DFT results

formula & symmetry & functional & magnetization M [μB per atom] \\
\hline
F12OsRb6 & R-3 & r2SCAN & 0.21 \\
Co2La7Sn3 & Cmmm & r2SCAN & 0.00 \\
CoPd9Pt2 & P4/mmm & r2SCAN & 0.50 \\
tau-boride B6Co21Nb2 & - & r2SCAN & 0.86 \\